CoZrP2 (P4/nmm), (100) surface, 7.2 Å film
functional: DFT-PBE
electron work function: 4.51 eV

TiMoSi₄ (001) (P2/c, #13), 8.9 Å thick film
functional: DFT (LDA)
electron work function: 4.82 eV

ZrTaS₄ (P2/m, #10), 2D sheet, number of layers: 1
functional: DFT (LDA)
electron work function: 5.52 eV

ScPd₅I₂ (I4/mmm, #139), 2D sheet, number of layers: 1
functional: DFT (LDA)
electron work function: 4.55 eV

rock salt YBi (001) (Fm-3m, #225), 15.8 Å thick film
functional: RPBE
electron work function: 3.84 eV

Pd₂InSb (100) (Pmn2₁, #31), 7.9 Å thick film
functional: DFT-PBE
electron work function: 4.30 eV

WMo4 (I4/m), (110) surface, 14.8 Å film
functional: DFT-r2SCAN
electron work function: 3.83 eV

CoPtNi (010) (Imm2, #44), 7.3 Å thick film
functional: vdW-DF-cx
electron work function: 4.81 eV

Ta, (111)-oriented film, ≈10-Å-thick layer
functional: DFT (LDA)
electron work function: 4.12 eV

KIn₄ (100) (I4/mmm, #139), 9.9 Å thick film
functional: DFT (LDA)
electron work function: 3.71 eV

TaMnIrAl (110) (F-43m, #216), 4.3 Å thick film
functional: DFT (LDA)
remark: doubtful
electron work function: 4.85 eV

Co, (001)-oriented film, ≈9-Å-thick layer
functional: DFT-PBEsol
electron work function: 4.78 eV

Zr₃Ga₂ (100) (P4/mbm, #127), 14.5 Å thick film
functional: DFT-r2SCAN
electron work function: 3.73 eV

NbMo2, (10-10) film, about 12 Å thick ({211} on the underlying cubic axes), with Re for the outermost Mo
functional: DFT-PBEsol
electron work function: 4.53 eV

AlBAs₂ (11-20) (R3m, #160), 5.6 Å thick film
functional: DFT-PBE
electron work function: 4.99 eV

ZrTiSi₂ (010) (Pmc2₁, #26), 5.1 Å thick film
functional: DFT-PBEsol
electron work function: 3.98 eV

HfTiC (R3m), (11-20) surface, 7.9 Å film
functional: DFT (LDA)
electron work function: 3.37 eV

TaGa₃, (100)-oriented film, roughly 10 Å in thickness, outermost Ga sites occupied by Pd
functional: DFT-PBE
electron work function: 4.63 eV

WReMoS6, sheet
functional: DFT (LDA)
electron work function: 4.10 eV

PtTe (P63/mmc), (10-10) surface, 14.6 Å film
functional: DFT-r2SCAN
electron work function: 4.76 eV

TiCo2Mn (Fm-3m), (110) surface, 4.0 Å film
functional: revPBE
remark: doubtful
electron work function: 3.74 eV

NbPS (001) (Immm, #71), 18.0 Å thick film
functional: optB88-vdW
electron work function: 5.39 eV

FeB-type TiSi (001), 4.9 Å thick film
functional: DFT-PBE
electron work function: 4.34 eV

Au2AgSn (Cmcm), (001) surface, 4.9 Å film
functional: r2SCAN+D3(BJ)
electron work function: 4.51 eV